Simulation summary

r²SCAN+rVV10 predicts that interstitial Mo in stibnite Sb2S3 [Pnma] (remark: the spin is unsure; a lower state may be missing; this charge state isn't settled) has a Mo local moment for q = +4 (PAW sphere) of 1.55 μB, a Mo local moment for q = +3 (PAW sphere) of 2.21 μB, a Mo local moment for q = -1 (PAW sphere) of 0.77 μB, a Mo local moment for q = -3 (PAW sphere) of 0.77 μB and a Mo local moment for q = -4 (PAW sphere) of 1.44 μB.